Simulation summary

Q: What does PBEsol give for pyrite-type iridium oxide?
A: The density of states within about 0.4 eV of the Fermi level is 0.609 states/eV per atom.